{"formula": "tetragonal Ti₅Ge₂Sb", "sg": "I4/mcm, no. 140", "case": "neutral antisite Ge on the Ti sublattice (Ge_Ti) (11-fold site), 32 atoms per supercell, pure elements as reference", "xc": "r2SCAN+D3(BJ)-ATM", "defect formation enthalpy ΔH_f [eV]": 1.94}
{"formula": "YSi₂", "case": "thin film exposing the (110) face, ca. 8 Å thick, outermost yttrium exchanged for lanthanum", "xc": "HISS+SOC", "work function Φ [eV]": 3.41}
{"formula": "cubic Li₂CaGe", "sg": "Fm3̄m, no. 225", "case": "(110) surface, 9.3 Å thick", "xc": "HSE06", "remark": "doubtful: it includes the strain energy of another functional's geometry", "surface energy per unit area [J/m^2]": 0.73}
{"formula": "orthorhombic Pb₄SnTe₅", "sg": "Immm, no. 71", "case": "(100) surface, 9.1 Å thick", "xc": "r2SCAN+SOC", "remark": "doubtful: it includes the strain energy of another functional's geometry", "surface energy per unit area [J/m^2]": 0.20}
{"formula": "cubic MgYPt₂", "sg": "Fm3̄m, no. 225", "xc": "r2SCAN+SOC", "average volume per atom [Å³ per atom]": 18.6}
{"formula": "rhombohedral BaSrPdAl", "sg": "R3m, no. 160", "xc": "PBEsol", "calculated E_gap [eV]": 0.00}
{"formula": "tetragonal MoCuAl₄", "sg": "I4/mmm, no. 139", "case": "Ge at the Al position (Ge_Al), sublattice concentration 1/16", "xc": "r2SCAN", "N(E) within ~0.4 eV of E_F [states/eV per atom]": 0.195}
{"formula": "orthorhombic ordered In₀.₈Ga₀.₂Te", "sg": "Immm, no. 71", "case": "(010) surface, 6.1 Å thick", "xc": "r2SCAN", "surface energy per unit area [J/m^2]": 0.14}
{"formula": "monoclinic Tl₃SeF", "sg": "P2₁/m, no. 11", "case": "(010) surface, 8.5 Å thick", "xc": "HSEsol", "electron affinity χ [eV]": 2.52}
{"formula": "hexagonal Bi₂Si₃S₉", "sg": "P6₃/m, no. 176", "xc": "PET-MAD-S 1.6 (machine-learned potential)", "average volume per atom [Å³ per atom]": 26.9}
{"formula": "orthorhombic Co₅NiAl₂", "sg": "Amm2, no. 38", "xc": "r2SCAN", "N(E) within ~0.4 eV of E_F [states/eV per atom]": 0.909, "spin polarisation of the electronic states near the Fermi level [%]": -64.56, "highest spin moment of any atom [Bohr magnetons]": 1.647}
{"formula": "La2CoNiO6", "sg": "R-3", "case": "(11-20) surface, 10.9 Å film", "xc": "vdW-DF-cx", "N(E) within ~0.2 eV of E_F [states/eV per atom]": 0.643, "highest spin moment of any atom [Bohr magnetons]": 1.371}
{"formula": "monoclinic Hf₂Zr₅C₃N₄", "sg": "Cm, no. 8", "case": "neutral antisite C on the N sublattice (C_N) (site 3 of 4), supercell of 42 atoms", "xc": "r2SCAN", "N(E) within ~0.4 eV of E_F [states/eV per atom]": 0.217}
{"formula": "HgZn3S3Te", "sg": "P3m1", "xc": "PET-OMat-S (machine-learned potential)", "remark": "without LO-TO splitting", "highest optical phonon frequency at Γ [1/cm]": 308}
{"formula": "monoclinic Hf₂Zr₂GaSi", "sg": "C2, no. 5", "xc": "OFR2", "N(E) within ~0.4 eV of E_F [states/eV per atom]": 0.791, "excess enthalpy over a mechanical mixture of I422 Zr₄GaSi and I422 Hf₄GaSi [meV per atom]": 4.760}
{"formula": "monoclinic Ti₃Ni₂AgAl₁₅", "sg": "Cm, no. 8", "xc": "HSEsol", "average volume per atom [Å³ per atom]": 15.4}